DFT-PBEsol predicts that CuZnGe (F-43m) (wavelength: 633, thickness: 10) has a smallest principal value of ħω_p of 8.16 eV, an ωp,mid/ωp,max (principal values) of 1, an optical reflectivity at a wavelength of 633 nm of 47 %, a −ε′/ε″ (633 nm) of 0.00, a lightness L* of 79 and a CIELAB red–green component of -4.
DFT-r2SCAN gives Nb2K2O5 (P4/mmm) a smallest principal value of ħω_p of 3.03 eV, a flat-surface absorptance averaged over the solar spectrum of 58 %, a −ε′/ε″ (633 nm) of 0.00, an optical reflectivity at a wavelength of 633 nm of 33 %, a visible light transmission (VLT) at 10 nm film thickness of 95 % and a reflectance difference between polarizations at 633 nm of 83 points.
DFT-PBEsol gives Pd2MgLu (P4/mmm) (wavelength: 633, thickness: 10) a smallest principal value of ħω_p of 5.94 eV, an optical reflectivity at a wavelength of 633 nm of 57 %, a −ε′/ε″ (633 nm) of 0.51, a lightness L* of 78, a CIELAB red–green component of 0.00 and a b* of 8.
DFT-r2SCAN predicts that AuMgCa (Pnma) has a smallest principal value of ħω_p of 4.17 eV, a flat-surface absorptance averaged over the solar spectrum of 29 %, a −ε′/ε″ (633 nm) of 0.63, an optical reflectivity at a wavelength of 633 nm of 69 %, a visible light transmission (VLT) at 10 nm film thickness of 29 % and a reflectance difference between polarizations at 633 nm of 5 points.
DFT-PBEsol predicts that Sn5Cs (P6/mmm) (wavelength: 633, thickness: 10) has a smallest principal value of ħω_p of 2.04 eV, an ωp,mid/ωp,max (principal values) of 1, an optical reflectivity at a wavelength of 633 nm of 69 %, a −ε′/ε″ (633 nm) of 1.15, a lightness L* of 86 and a CIELAB red–green component of 2.
DFT-r2SCAN predicts that In2NbS2 (R3m) (wavelength: 633, thickness: 10) has a smallest principal value of ħω_p of 1.32 eV, an optical transmission window width above the lowest-energy plasmon of 0.00 eV, an optical reflectivity at a wavelength of 633 nm of 66 %, a −ε′/ε″ (633 nm) of 0.46, a lightness L* of 78 and a CIELAB red–green component of 9.
DFT-PBEsol predicts that Sr2Mg2Au (Immm) (wavelength: 350, thickness: 10) has a smallest principal value of ħω_p of 2.72 eV, an ωp,mid/ωp,max (principal values) of 0.86, an optical reflectivity at a wavelength of 350 nm of 44 %, a −ε′/ε″ (350 nm) of 0.60, a lightness L* of 87 and a CIELAB red–green component of -2.
r2SCAN+rVV10 gives Cu3Te2Se (Pmmn) a smallest principal value of ħω_p of 2.75 eV, a flat-surface absorptance averaged over the solar spectrum of 39 %, a −ε′/ε″ (633 nm) of 2.33, an optical reflectivity at a wavelength of 633 nm of 78 %, a visible light transmission (VLT) at 10 nm film thickness of 81 % and a reflectance difference between polarizations at 633 nm of 17 points.
DFT-r2SCAN gives K4HCl2 (R-3m) a smallest principal value of ħω_p of 0.01 eV, a flat-surface absorptance averaged over the solar spectrum of 71 %, a −ε′/ε″ (633 nm) of 0.00, an optical reflectivity at a wavelength of 633 nm of 7 % and a reflectance difference between polarizations at 633 nm of 21 points.
DFT-PBEsol gives Y3Pd2Pt4In3 (C2/m) (wavelength: 633, thickness: 10) a smallest principal value of ħω_p of 3.89 eV, an ωp,mid/ωp,max (principal values) of 0.94, an optical reflectivity at a wavelength of 633 nm of 65 %, a −ε′/ε″ (633 nm) of 1.03, a lightness L* of 75 and a CIELAB red–green component of 12.
DFT-PBEsol gives Cd3PdCa4 (Im-3m) (wavelength: 532, thickness: 10) a smallest principal value of ħω_p of 5.62 eV, an ωp,mid/ωp,max (principal values) of 1, an optical reflectivity at a wavelength of 532 nm of 46 %, a −ε′/ε″ (532 nm) of 0.31, a lightness L* of 74 and a CIELAB red–green component of 3.
DFT-r2SCAN predicts that PbLiSb2 (P-3m1) has a smallest principal value of ħω_p of 8.85 eV, a flat-surface absorptance averaged over the solar spectrum of 7 %, a −ε′/ε″ (350 nm) of 3.38, an optical reflectivity at a wavelength of 350 nm of 82 %, a visible light transmission (VLT) at 10 nm film thickness of 32 % and a reflectance difference between polarizations at 350 nm of 7 points.
DFT-r2SCAN gives SnAuLi (F-43m) a smallest principal value of ħω_p of 7.23 eV, a flat-surface absorptance averaged over the solar spectrum of 21 %, a −ε′/ε″ (633 nm) of 2.90, an optical reflectivity at a wavelength of 633 nm of 86 % and a visible light transmission (VLT) at 10 nm film thickness of 52 %.
DFT-PBEsol gives Na2Ag2Sn (R-3m) (wavelength: 633, thickness: 10) a smallest principal value of ħω_p of 3.74 eV, an ωp,mid/ωp,max (principal values) of 1, an optical reflectivity at a wavelength of 633 nm of 55 %, a −ε′/ε″ (633 nm) of 0.43, a lightness L* of 75 and a CIELAB red–green component of 13.
DFT-r2SCAN gives Nb3PbS6 (P63/mcm) a smallest principal value of ħω_p of 0.55 eV, a flat-surface absorptance averaged over the solar spectrum of 67 %, a visible light transmission (VLT) at 200 nm film thickness of 0.0 %, an ωp,mid/ωp,max (principal values) of 1, an optical reflectivity at a wavelength of 555 nm of 35 % and a −ε′/ε″ (555 nm) of 0.00.
DFT-PBE gives AlTl3HgMg5 (P4mm) (wavelength: 800, thickness: 10) a smallest principal value of ħω_p of 7.73 eV, an optical reflectivity at a wavelength of 800 nm of 90 %, a −ε′/ε″ (800 nm) of 3.27, a lightness L* of 92, a CIELAB red–green component of -2 and a b* of -2.